DFT results

## rhombohedral GaGeSe (R-3m, no. 166)
r²SCAN+D4, harmonic results
lowest optical phonon at Γ (negative if imaginary) by r2SCAN: 49 cm⁻¹
highest phonon at Γ without the LO shift by r2SCAN: 308 cm⁻¹
lowest phonon among the waves that double the cell (negative if imaginary) by r2SCAN: 15 cm⁻¹
most imaginary phonon (negative, or 0 if there is none) by r2SCAN: 0 cm⁻¹
top of the phonon spectrum by r2SCAN: 308 cm⁻¹
mean phonon frequency by r2SCAN: 172 cm⁻¹

## orthorhombic Sc₄PS₂ (Cmcm, no. 63)
r²SCAN+rVV10, harmonic results
lowest optical phonon at Γ (negative if imaginary) by r2SCAN: -104 cm⁻¹
highest phonon at Γ without the LO shift by r2SCAN: 406 cm⁻¹
lowest phonon among the waves that double the cell (negative if imaginary) by r2SCAN: -109 cm⁻¹
most imaginary phonon (negative, or 0 if there is none) by r2SCAN: -109 cm⁻¹
top of the phonon spectrum by r2SCAN: 408 cm⁻¹